First-principles data

Compound & Symmetry & Theory & Remark & Formation energy from the elements [eV atom⁻¹] & measured \\
\hline
WCrSe6 & P4/nmm & vdW-DF-C09 & doubtful: it includes the strain energy of another functional's geometry & 0.4 & - \\
NbSiSe & P4/nmm & rev-vdW-DF2 & - & -0.7 & - \\
HfFeGe & P6$_{3}$/mmc & PBEsol & - & -0.5 & - \\
Zr$_{2}$CoZn & P4/mmm & vdW-DF & not the ground state; doubtful: it includes the strain energy of another functional's geometry & -0.3 & - \\
Fe$_{4}$IrCd$_{5}$ & P4/mmm & PBEsol & - & 0.4 & - \\
La$_{4}$CoBi$_{2}$ & I4/mmm & LDA & doubtful: it includes the strain energy of another functional's geometry & -0.7 & - \\
Mn$_{4}$NiAl$_{5}$ & P4/mmm & PET-OMat-S (machine-learned potential) & - & -0.4 & - \\
MgAl2P2 & P63/mmc & PBEsol+D3(BJ) & - & -0.4 & - \\
TaWNb2Si4As4 & I4mm & PBEsol & - & -0.5 & - \\
NaLaTi$_{2}$O$_{6}$ & P4/mmm & SevenNet-l3i5 (machine-learned potential) & - & -3.0 & - \\
Co$_{4}$Ag$_{3}$In$_{3}$Sn$_{2}$ & R3m & r2SCAN & not the ground state; doubtful: the cell isn't fully relaxed & 0.3 & - \\
AgInSe2 & Ama2 & PBEsol & - & -0.3 & AgInSe2 (I-42d): formation enthalpy -241.8 kJ/mol \\
AgKIn$_{2}$O$_{2}$ & Cm & optB88-vdW & doubtful: it relaxed to a cell whose proportions differ from the given one's by over 8% & -1.0 & - \\
Pt$_{7}$Ni & Fm$\bar{3}$m & optB86b-vdW & doubtful: it includes the strain energy of another functional's geometry & 0.0 & - \\
SnGe3S4 & Pmmm & mBEEF & doubtful: it includes the strain energy of another functional's geometry & -0.1 & - \\
MnPd$_{2}$Li & Fm$\bar{3}$m & MACE-MPA-0 (machine-learned potential) & - & -0.4 & - \\